First-principles data

We ran r2SCAN with HSE06 band edges on As$_\text{Si}$ in Ba$_{2}$Si$_{3}$O$_{8}$ (P2$_{1}$/c) (4e (0.15, 0.18, 0.39)) and found that its transition level above valence band (+1/-1) is 3.59 eV and its transition level below conduction band (+1/-1) is 2.71 eV.
We ran r2SCAN with HSE06 band edges on H$_\text{i}$ in Cu$_{4}$SiP$_{8}$ (I4$_{1}$/a) and found that its transition level above valence band (+1/-1) is 1.27 eV and its transition level below conduction band (+1/-1) is 0.66 eV.
We ran PBE0 on the Mg$_\text{In}$–Mg$_\text{In}$ complex in cubic In$_{2}$O$_{3}$ and found that its transition level above valence band (0/-2) is 2.05 eV.
When Mg$_\text{La}$ in rubidium lanthanum tungsten oxide (RbLaW$_{2}$O$_{8}$) (C2/m) is calculated with HSE06 hybrid DFT, the transition level above valence band (+3/+2) is 0.01 eV and the transition level below conduction band (+3/+2) is 5.19 eV.
When Cr on Ca's site in SrCaSi (Pnma) is calculated with r2SCAN with HSE06 band edges, the transition level above valence band (+2/+1) is 0.04 eV, the transition level below conduction band (+2/+1) is 0.81 eV, the transition level above valence band (+1/0) is 0.27 eV, the transition level below conduction band (+1/0) is 0.59 eV, the transition level above valence band (0/-1) is 0.46 eV and the transition level below conduction band (0/-1) is 0.39 eV.
We ran HSE06 hybrid DFT on the C$_\text{Si}$–V$_\text{N}$ complex in β-Si$_{3}$N$_{4}$ (remark: C_Si–v_N can rearrange into a lower defect) and found that its transition level above valence band (-1/-2) is 3.93 eV and its transition level below conduction band (-1/-2) is 1.85 eV.
When interstitial H in La2Pd2O5 (P42/m) is calculated with DD-RSH-CAM, the transition level above valence band (+1/0) is 2.69 eV, the transition level below conduction band (+1/0) is 1.07 eV, the transition level above valence band (0/-1) is 2.97 eV and the transition level below conduction band (0/-1) is 0.79 eV.
We ran DD-RSH-CAM on Ba$_\text{Sb}$ in BaSbO(BO$_{3}$) (Pnma) and found that its transition level above valence band (+3/0) is 2.67 eV, its transition level below conduction band (+3/0) is 3.41 eV, its transition level above valence band (0/-1) is 2.73 eV and its transition level below conduction band (0/-1) is 3.35 eV.
When V$_\text{Si}$ in pectolite (NaCa$_{2}$Si$_{3}$O$_{8}$(OH)) (2i site at (0.15, 0.55, 0.78)) is calculated with HSE06 hybrid DFT, the transition level above valence band (+2/+1) is 1.58 eV, the transition level below conduction band (+2/+1) is 5.18 eV, the transition level above valence band (+1/0) is 1.66 eV, the transition level below conduction band (+1/0) is 5.10 eV, the transition level above valence band (0/-1) is 2.50 eV and the transition level below conduction band (0/-1) is 4.26 eV.
We ran HSE06 hybrid DFT on F$_\text{S}$ in molybdenum sulfide (MoS$_{2}$) (P6$_{3}$/mmc) (remark: The perfect crystal gains by a distortion that a defect or a carrier set off in another calculation, so it is probably unstable at 0 K, and these numbers are for the undistorted form) and found that its transition level above valence band (+1/0) is 0.64 eV and its transition level below conduction band (+1/0) is 1.11 eV.
We ran DD-RSH-CAM on O vacancy in Rb2SbB3O8 (P21/c) (site 4e at 0.05 0.65 0.71) and found that its transition level above valence band (+2/+1) is 4.27 eV, its transition level below conduction band (+2/+1) is 4.03 eV, its transition level above valence band (+1/0) is 4.47 eV and its transition level below conduction band (+1/0) is 3.83 eV.
We ran r2SCAN with HSE06 band edges on interstitial H in NaPrO2 (I41/amd) (remark: 4f levels left out) and found that its transition level above valence band (+1/-1) is 3.41 eV and its transition level below conduction band (+1/-1) is 1.33 eV.
We ran HSE06 hybrid DFT on V$_\text{Mg}$ in ordered Mg$_{0.25}$Cd$_{0.75}$S (P$\bar{4}$3m) (remark: further charges may be stable) and found that its transition level above valence band (+4/+2) is 0.23 eV, its transition level below conduction band (+4/+2) is 2.47 eV, its transition level above valence band (+2/0) is 1.01 eV, its transition level below conduction band (+2/0) is 1.69 eV, its transition level above valence band (0/-2) is 1.31 eV and its transition level below conduction band (0/-2) is 1.39 eV.
When a substitutional iron impurity at the erbium site in Cd1 Cs1 Er1 Te3 (Cmcm, No. 63) is calculated with DD-RSH-CAM (remark: 4f levels left out), the transition level above valence band (0/-1) is 0.35 eV and the transition level below conduction band (0/-1) is 2.21 eV.
We ran HSE06 hybrid DFT on H$_\text{i}$ in magnesium mercury selenide (Mg$_{2}$HgSe$_{3}$) (Cc) and found that its transition level above valence band (+1/-1) is 1.87 eV and its transition level below conduction band (+1/-1) is 0.33 eV.
When H$_\text{i}$ in ordered Hf$_{0.875}$Zr$_{0.125}$O$_{2}$ (P1) is calculated with HSE06 hybrid DFT, the transition level above valence band (+1/-1) is 3.99 eV and the transition level below conduction band (+1/-1) is 1.92 eV.